Calculated properties

Boltzmann equation in the hybrid HSE06 gives rhombohedral GeNiO3 [R-3] (temperature: 300) a mean width of the phonons, as a share of their frequency, at 300 K by the Boltzmann equation in HSE06 of 1.31 % and a share of the lattice thermal conductivity that is tunnelling between modes at 300 K by the Boltzmann equation in HSE06 of 1.90 %. r2SCAN predicts that rhombohedral Al3CrS6 [R3] has a shear modulus of 52 GPa and a Young's modulus of 127 GPa. r2SCAN gives a (100)-oriented surface of monoclinic CaO11V4 [C2/m] an ionization potential of 8.70 eV. r2SCAN, Reuss's bound at 300 K predicts that cubic Co2MnSc [Fm-3m] has a Reuss bulk modulus at 300 K by r2SCAN of 124.9 GPa. r2SCAN+rVV10 predicts that Ti3Rh3SiP2 [P-62m] has a bulk modulus of 221 GPa. r2SCAN predicts that a (100)-oriented surface of cubic Mg2SiO4 (magnesium orthosilicate) [Fd-3m] has an ionization potential of 7.74 eV. r2SCAN predicts that orthorhombic Al2GaLiO5 [Ima2] has a volume of 10.4 Å³ per atom. the Bethe-Salpeter equation (on r2SCAN's bands, from G0W0's gap), with any spin-orbit correction gives tetragonal In2O6Sr3 [I4/mmm] (gap: G0W0) a photon energy of the first bright exciton, with its try's spin-orbit shift of 3.35 eV. r2SCAN gives tetragonal Ag4Cd7La [I-4] a volume of 21.3 Å³ per atom. HSE06 gives alpha-titanium nitride bromide a calculated band gap of 1.57 eV. r2SCAN predicts that a (100)-oriented surface of orthorhombic B2NbTa2 [Cmmm] has a surface energy of 3.49 J/m². PBEsol gives GeTe2 [P-3m1] a shear modulus of 11 GPa and a Young's modulus of 31 GPa. r2SCAN+rVV10 predicts that monoclinic BiAsO4 (bismuth(III) arsenate) [P21/m] has a calculated band gap of 4.03 eV. r2SCAN gives cubic BeNiSi [F-43m] a density of 4.50 g/cm³, an energy above competing phases of 157 meV/atom, a cohesive energy of 4.62 eV/atom and a states at Fermi level of 0.38 per eV per atom. r2SCAN predicts that trigonal Al4O9Rh2 [P-3c1] has a bulk modulus of 252 GPa. r2SCAN+rVV10 predicts that orthorhombic S5SeTi3 [Pmn21] has a density of 3.59 g/cm³, an energy above competing phases of 30 meV/atom and a cohesive energy of 5.10 eV/atom. r2SCAN gives tetragonal Au2Bi4Lu5Ni4Pt4Sb4Sn2Y5 [I-4] a bulk modulus of 96 GPa. r2SCAN gives the (3-1-21) surface of ScTa3O6 [R-3] a surface energy of 1.12 J/m². r2SCAN gives triclinic H7In6O14Sn [P1] a density of 6.05 g/cm³, an energy above competing phases of 32 meV/atom and a cohesive energy of 4.16 eV/atom. r2SCAN+rVV10 predicts that the (110) surface of Tl2PtSe2 [Pbam] has a surface energy of 0.46 J/m². r2SCAN+U, with a core hole predicts that rhombohedral CsNO26SbTaW6 [R3] (element: O) has a range of the O 1s binding energies over the sites in r2SCAN+U of 7.27 eV. r2SCAN gives monoclinic NNbO3Ti [P21/c] a volume of 10.3 Å³ per atom. r2SCAN+rVV10 gives monoclinic F8OS [P21] a density of 2.55 g/cm³, an energy above competing phases of 33 meV/atom and a cohesive energy of 2.67 eV/atom. phonons at Γ and the response to a field (r2SCAN+rVV10) predicts that tetragonal Cu2HgSiTe4 [I-42m] (temperature: 600, bands: hse06, carriers: holes, doping: 19) has a static permittivity, as AMSET was given it of 16.8 and a polar phonon's effective energy of 12 meV. HSE06 predicts that orthorhombic BiK2NbO9Ti2 [Pmm2] has a calculated least direct gap of 4.07 eV. an independent-particle absorption spectrum (r2SCAN+rVV10, shifted to HSE06's gap) gives orthorhombic KRbTe2 [Pbam] a calculated height of the onset of absorption above the band gap of 0.40 eV, a birefringence at 589 nm of 0.701 and a refractive index at 589 nm of 2.48. r2SCAN+rVV10 predicts that hexagonal MoO2 (molybdenum dioxide) [P63/mmc] (temperature: 300) has a lattice thermal conductivity along c at 300 K by the Boltzmann equation in r2SCAN of 3.05 W/(m K) and a rise in the lattice thermal conductivity in r2SCAN with dispersion forces at 300 K with one isotope of each element of 19.0 %. PBEsol gives the (012) surface of Co2InP [Pmmn] (no spin) a work function of 4.43 eV. HSE06, on the structure from r2SCAN+U predicts that triclinic CdO3V [P-1] has an electronic permittivity of 5.12. HSE06 predicts that rhombohedral AlLiN16Si7W4 [R3m] has a calculated band gap with spin-orbit coupling of 2.42 eV. r2SCAN+U gives orthorhombic Ba2CuO6Te [Cmc21] an energy above competing phases of -22 meV/atom. r2SCAN predicts that hexagonal Be4C5W3 [P-6m2] has a shear modulus of 267 GPa and a Young's modulus of 623 GPa.